Calculated properties

Compound, Symmetry, Method, Net moment [μB/atom]
TiAg2Au, I4/mmm, optB88-vdW, 0.12